Calculated properties

Q: What does PBEsol on HSE06 geometries give for the F-vacancy pair (F_i–V_Si) in 4H-CSi in P63mc (4H polytype, charge -1, spin 1, on the hexagonal site of Si, about Cs symmetry, nucleus: F with 1 C at 1.43 Å, part of the defect, 2.41 Å from the atom with the most spin) (remark: in a test radical the isotropic part was over 25% off the all-electron value)?
A: The ¹⁹F isotropic hfc constant is -46.2 MHz and the anisotropic ¹⁹F hyperfine constant b (A∥ = a + 2b) is -37.4 MHz.